Simulation summary

Compound & Symmetry & Method & Result \\
\hline
ullmannite-type IrBiSe & - & PBEsol & atomic volume 20.8 A^3/atom \\
CGe2Si5 & #121 & r²SCAN & ΔHf 0.11 eV/atom \\